{"compound": "cubic AlP", "system": "Ru on the Al site", "method": "DFT-r2SCAN", "distance from the Ru atom to its nearest neighbour, P (charge +1) [Å]": 2.30, "displacement of the Ru atom from the lattice site (charge +1) [Å]": 0.04, "distance from the Ru atom to its nearest neighbour, P (charge 0) [Å]": 2.31, "displacement of the Ru atom from the lattice site (charge 0) [Å]": 0.07}